Computed values

| Crystal | Space group | Case | Method | Remark | Highest phonon wavenumber at q = 0 (without LO–TO splitting) [cm⁻¹] |
|---|---|---|---|---|---|
| RuAu | P4/nmm | - | DFT (r2SCAN) | without LO-TO splitting | 262 |
| tetragonal Hf3ScTi4Sb4 | I4mm | - | DFT (PBEsol) | without LO-TO splitting | 315 |
| monoclinic Hg2Te2Se3S | Cm | (001) in-plane biaxial strain of -0.75% | rVV10 | without LO-TO splitting | 270 |
| trigonal CoAu2AgIn | P3m1 | - | PET-OMat-S (machine-learned potential) | without LO-TO splitting | 187 |
| NaLiZnO2 | P3m1 | - | DFT (PBEsol) | without LO-TO splitting | 536 |
| HfSn2 | Cmcm | - | DFT (PBEsol) | without LO-TO splitting | 177 |
| SrRhGe3 | I4mm | at 7.5 GPa | DFT (r2SCAN) | without LO-TO splitting | 268 |
| rhombohedral Al4BAs3Sb2 | R3m | - | DFT (r2SCAN) | without LO-TO splitting | 618 |